First-principles data

[HSE06] Au₅Cu [#123]: mean atomic volume = 16.7 Å³/atom
[r²SCAN] ordered Si₀.₇₅Sn₀.₂₅ [#221]: theoretical band gap = 0.00 eV
[GGA-PBEsol] Cd₂ZnS₂Te [#119]: electron effective mass m* = 0.09 m₀
[HSE06] TaV₂W₂Mo [#38], in the TaNb₂W₂Mo lattice: DOS within ~0.2 eV of E_F = 0.834 states/eV per atom